1. gas-phase DEA reaction TaO(OH) + e⁻ → Ta(OH)⁻ + O: ωB97M-V//ωB97X-D3(BJ) (remark: not checked against measurements; spin-contaminated) thermochemical threshold energy at 0 K 7.56 eV
2. bare ruthenium(0001), tetrakis(ethylmethylamido)hafnium adsorbed on a full inhibitor layer of (dimethylamino)trimethylsilane (bound by SiMe3(NMe2) → SiC5H14N* + ½ H2; 1.9 per nm²), less one molecule per cell,, 1.57 nm² supercell: rev-vdW-DF2//r2SCAN+rVV10 (remark: not checked against measurements; the inhibitors move aside, over an unknown barrier) molecular adsorption energy (negative if bound) -2.13 eV
3. reactant complex (RC) for the insertion reaction MoOCl₃ + SiCl₂ → MoO(SiCl₃)Cl₂ in the gas phase, spin multiplicity 2: r2SCAN-D4//ωB97X-D3(BJ) (remark: not checked against measurements) enthalpy at 298 K relative to the separated reactants -71.6 kJ/mol
4. β-Si₃N₄(0001) with 6.0 × 10¹⁴ OH/cm² and 6.0 × 10¹⁴ NH/cm², etch step (*N)2(*NH)SiF + H2O(g) → (*N)(*NH)SiF(OH) + *NH (H2O breaking the Si-N back bond (to *N)), 1.50 nm² surface cell: r2SCAN+rVV10 (remark: the surface is metastable, as it has a lower form) change in the cell's outward dipole (with the products adsorbed, from the surface before the step) 0.08 e Å